Compound & Functional & Remark & Result \\
\hline
CCHCHCCHCHC_ads on rhodium (211) & rev-vdW-DF2 & this method missed its lab check & formation energy relative to CH$_4$(g) and H$_2$(g) 5.87 eV \\
gas-phase electron-impact dissociative ionization RuF$_2$ + e⁻ → F⁺ + RuF + 2e⁻ & ωB97M-V//ωB97X-D3(BJ) & not checked against measurements & thermochemical threshold at 0 K 22.47 eV \\